Relaxed structures from a DFT study of Ni substituting for Al at the coincidence interface of RhAl(110) with O-terminated α-quartz SiO2(0001)

They can include metastable forms and reference structures, such as a clean host or a free molecule. Learned potentials proposed many of the starting structures, and made any amorphous part.

A slab (Al60NiO72Rh61Si30, net moment 1.1 μB), relaxed in r2SCAN with the first 38 atoms held:
224
Lattice="0 8.4245 0 -14.8926 0 0 0 0 36.87" pbc="T T F"
Si -5.125 2.963 15.341
Si -7.641 7.001 15.289
Si -2.621 7.114 15.312
Si -10.2 2.523 15.372
Si -0.187 2.791 15.373
Si -12.622 6.789 15.406
O -1.437 8.027 15.895
O -3.936 3.695 16.121
O -11.61 2.44 16.175
O -14.025 6.661 16.205
O -8.972 6.839 16.205
O -6.437 7.47 16.239
O -1.427 2.673 16.416
O -6.325 2.757 16.416
O -9.073 2.814 16.507
O -14.063 3.468 16.507
O -3.625 6.866 16.564
O -11.574 7.216 16.624
Al -0.347 7.653 17.193
Al -12.498 3.417 17.413
Al -9.851 7.687 17.483
Al -3.614 3.521 17.828
Al -6.742 3.625 17.899
Al -0.682 3.595 17.859
Al -6.664 7.776 17.946
Al -9.608 3.59 18.023
Al -3.731 7.873 18.018
Rh -2.101 1.332 18.122
Al -12.581 7.77 18.12
Rh -14.122 1.272 18.214
Rh -8.294 1.284 18.189
Rh -11.154 1.368 18.217
Rh -5.258 1.433 18.183
Rh -11.219 5.459 18.215
Rh -14.065 5.607 18.196
Rh -8.239 5.644 18.19
Rh -5.18 5.597 18.221
Rh -2.212 5.625 18.195
O -2.748 1.041 6.5
O -8.439 1.5 6.645
O -6.137 5.407 6.627
O -11.155 5.581 6.606
O -4.102 1.053 6.681
O -13.624 1.513 6.816
O -1.945 4.701 6.779
O -10.155 6.41 7.566
O -5.234 6.353 7.573
O -12.614 2.353 7.749
O -7.538 2.225 7.77
Si -8.527 0.998 8.18
Si -3.429 1.279 8.244
Si -6.11 5.149 8.223
Si -11.076 5.219 8.179
Si -2.045 4.264 8.332
Si -13.467 1.124 8.382
O -2.78 2.786 8.408
O -10.401 3.881 8.715
O -7.963 8.017 8.658
O -12.765 8.185 8.82
O -2.747 8.321 8.808
O -5.371 3.91 8.884
O -9.789 1.352 9.118
O -0.624 3.973 9.095
O -2.641 5.585 9.11
O -4.756 1.388 9.218
O -7.347 5.527 9.181
O -12.265 5.624 9.189
O -14.658 1.445 9.415
Si -10.301 2.715 9.815
Si -7.879 6.906 9.821
Si -2.874 7.041 9.808
Si -12.751 6.986 9.906
Si -5.294 2.707 9.956
Si -0.334 2.789 10.14
O -11.739 2.402 10.496
O -9.327 6.582 10.475
O -14.214 6.783 10.521
O -4.344 6.966 10.496
O -6.757 2.419 10.594
O -1.681 2.393 10.93
O -9.271 3.176 10.968
O -1.808 7.322 11.014
O -6.887 7.451 10.974
O -4.26 3.161 11.122
O -11.75 7.338 11.129
O -14.118 3.273 11.21
Si -5.421 7.315 11.644
Si -12.656 2.884 11.743
Si -7.829 2.985 11.664
Si -10.259 7.104 11.69
Si -0.36 7.159 11.691
Si -2.863 2.931 11.886
O -9.689 0.086 12.223
O -7.355 4.411 12.238
O -5.077 0.289 12.391
O -12.022 4.199 12.416
O -14.749 0.049 12.515
O -2.446 4.347 12.542
O -12.723 1.697 12.84
O -0.383 5.97 12.783
O -5.463 6.131 12.751
O -7.978 1.951 12.9
O -10.267 6.045 12.926
O -3.006 1.811 13.031
Si -8.834 0.704 13.44
Si -6.4 4.995 13.406
Si -13.698 0.651 13.589
Si -4.081 0.746 13.585
Si -11.129 4.848 13.581
Si -1.36 4.96 13.558
O -5.506 3.806 14.016
O -0.426 3.775 14.144
O -3.325 7.839 14.069
O -7.843 8.046 14.074
O -10.203 3.737 14.289
O -12.767 7.931 14.273
O -9.878 1.15 14.602
O -7.311 5.573 14.606
O -12.121 5.423 14.739
O -14.468 1.421 14.796
O -4.812 1.446 14.836
O -2.077 5.683 14.8
Al -0.719 1.443 20.142
Al -6.705 1.46 20.131
Al -3.685 1.471 20.081
Rh -2.199 3.542 20.12
Rh -14.127 3.569 20.134
Al -6.682 5.682 20.123
Al -0.729 5.674 20.114
Al -9.66 1.45 20.167
Al -12.64 1.463 20.166
Rh -11.142 3.546 20.185
Rh -8.148 3.575 20.156
Rh -5.184 3.57 20.158
Al -12.634 5.651 20.19
Al -9.665 5.677 20.16
Al -3.69 5.668 20.15
Rh -14.137 7.744 20.19
Rh -11.119 7.767 20.183
Rh -8.161 7.779 20.182
Rh -5.184 7.797 20.16
Rh -2.22 7.801 20.171
Al -12.642 3.564 22.228
Al -9.66 3.57 22.224
Al -6.658 3.573 22.227
Al -3.693 3.567 22.214
Al -0.713 3.568 22.202
Rh -2.207 5.666 22.25
Al -12.638 7.776 22.22
Al -9.638 7.779 22.242
Al -6.681 7.787 22.219
Al -3.686 7.791 22.216
Al -0.729 7.777 22.232
Rh -14.126 1.459 22.254
Rh -11.143 1.461 22.279
Rh -8.164 1.481 22.267
Rh -5.179 1.467 22.253
Rh -2.21 1.482 22.264
Rh -14.133 5.673 22.271
Rh -11.141 5.677 22.274
Rh -8.157 5.672 22.269
Rh -5.185 5.689 22.259
Al -6.67 1.474 24.343
Rh -14.129 3.576 24.338
Rh -11.142 3.581 24.347
Rh -8.163 3.578 24.346
Rh -5.182 3.579 24.345
Rh -14.125 7.788 24.334
Rh -11.138 7.784 24.342
Rh -8.161 7.793 24.345
Rh -5.189 7.792 24.341
Rh -2.212 7.782 24.336
Al -12.633 1.469 24.351
Al -9.657 1.473 24.362
Al -3.684 1.474 24.368
Al -0.726 1.469 24.355
Rh -2.206 3.588 24.353
Al -12.641 5.681 24.355
Al -9.647 5.68 24.357
Al -6.673 5.682 24.358
Al -3.694 5.681 24.353
Al -0.721 5.682 24.369
Rh -14.107 1.456 26.386
Rh -11.142 1.471 26.417
Rh -8.164 1.47 26.408
Rh -5.197 1.475 26.412
Rh -2.189 1.453 26.432
Rh -14.111 5.7 26.406
Rh -11.136 5.682 26.414
Rh -8.168 5.685 26.417
Rh -5.189 5.681 26.414
Rh -2.217 5.703 26.429
Al -12.638 3.58 26.465
Al -9.655 3.575 26.479
Al -6.684 3.582 26.477
Al -3.685 3.578 26.498
Al -0.727 3.559 26.513
Al -12.615 7.789 26.451
Al -9.656 7.791 26.477
Al -6.68 7.785 26.477
Al -3.712 7.794 26.471
Al -0.728 7.808 26.515
Al -3.762 1.483 28.544
Rh -11.148 3.558 28.467
Rh -8.179 3.574 28.472
Rh -5.221 3.59 28.475
Rh -2.235 3.622 28.51
Rh -14.092 3.696 28.453
Rh -14.094 7.67 28.494
Rh -11.148 7.8 28.467
Rh -8.176 7.789 28.47
Rh -5.21 7.771 28.468
Rh -2.259 7.752 28.543
Al -12.738 1.475 28.625
Al -9.659 1.472 28.615
Al -6.7 1.47 28.614
Al -12.573 5.676 28.645
Al -9.666 5.678 28.628
Al -6.695 5.68 28.629
Al -0.757 5.665 28.615
Al -3.716 5.669 28.657
Rh -0.535 1.516 28.78
Ni -2.288 1.519 30.333
Al -0.685 8.157 30.388
